* polycrystalline C11b WSi2 interconnect line with no liner, trench twice as deep as wide, 295 K, diffuse walls, grains as long as the conductor is wide: r2SCAN + a Boltzmann-Landauer line model (remark: not checked against measurements; some of the line model's inputs missed their lab checks) resistivity from phonon scattering 11.1 μΩ cm, resistivity added by wall scattering (10 nm wide trench) 39.1 μΩ cm, resistivity added by wall scattering (20 nm wide trench) 19.5 μΩ cm